SevenNet-l3i5 (machine-learned potential) predicts that tetragonal CuHg₂InSe₄ (space group I4̄) has a cell volume per atom of 28.0 Å^3/atom.